Calculated properties

The neutral platinum vacancy (V_Pt) (site 2 of 2) in Pt-Cu compound Pt₄Cu₃ (No. 146) (Cu-rich limit, 28-atom supercell) was studied in BEEF-vdW (remark: doubtful: it includes the strain energy of another functional's geometry), where its energy of formation equals 0.7 eV. Within BEEF-vdW, neutral bismuth on the tellurium site (Bi_Te) in La₄BiAs₂Te (No. 10) (32-atom host supercell, chemical potentials taken from the elemental phases) (remark: doubtful: it includes the strain energy of another functional's geometry) is found to have an energy of formation of 1.4 eV. Within DFT (PBEsol), neutral sulfur on the selenium site (S_Se) in AgIn₅S₄Se₄ (No. 111) (28-atom host supercell, chemical potentials taken from the elemental phases) is found to have an energy of formation of -0.1 eV. Within r²SCAN+D3(BJ), the neutral selenium vacancy (V_Se) (site 8 of 10) in tantalum niobium molybdenum selenide Ta₂Nb₂MoSe₁₀ (No. 160) (45-atom host supercell, chemical potentials taken from the elemental phases) is found to have an energy of formation of 2.5 eV. Within r2SCAN meta-GGA, a neutral As-on-Ga antisite (site 1 of 2) in In4Ga2PAs5 (Pm) (24-atom cell, from the pure elements) is found to have an energy of formation of 2.1 eV. Neutral interstitial nitrogen (Nᵢ) in hafnium ruthenium iron carbide HfRu₂FeC (No. 123) (30-atom host supercell, chemical potentials taken from the elemental phases) was studied in DFT (PBEsol), where its energy of formation equals 0.7 eV. Within MACE-MPA-0+D3(BJ) (machine-learned potential), neutral cadmium on the sulfur site (Cd_S) in CdHg₂STe₂ (No. 5) (24-atom host supercell, chemical potentials taken from the elemental phases) is found to have an energy of formation of 0.9 eV. Within DFT-LDA, neutral ruthenium on the cobalt site (Ru_Co) in ruthenium cobalt gallium silicide RuCoGaSi (No. 216) (32-atom host supercell, chemical potentials taken from the elemental phases) (remark: doubtful: it includes the strain energy of another functional's geometry) is found to have an energy of formation of -0.6 eV.